Computed values

LiB₂₄N₂₄ (space group P3̄1m); r²SCAN+D4; theoretical energy band gap: 0.69 eV
Nb₅O₄ (space group I4/m), (110) surface plane; DFT-PBEsol; γ_surf: 0.88 J m-2
Sb₂AsI₉Br₆Cl₁₈ (space group P1̄); rev-vdW-DF2; crystal density: 3.66 g/cm^3; E_compound − E_competing phases: 41 meV per atom
NiCo₂Nb₃Si₃ (space group Pnma); DFT (r2SCAN); shear modulus: 129 GPa; tensile modulus: 325 GPa
CsBa7Ir12O36(O2) (space group P1), neutral O vacancy; DFT (r2SCAN); vacancy-induced change in total magnetic moment: 0.01 Bohr magnetons
Bi₂Te₃ (space group P3̄1c); optB86b-vdW; theoretical energy band gap: 0.61 eV [measured: Bi2Te3 (tetradymite-type, R-3m): band gap = 0.13 eV (300 K)]
HfZrNi6 (space group Fm-3m), (111) surface, no spin; DFT-PBEsol; γ_surf: 2.11 J m-2
Nb₄MnBa₆O₁₈ (space group R3̄m); DFT (r2SCAN); net magnetic moment μ: 0.00 μB per atom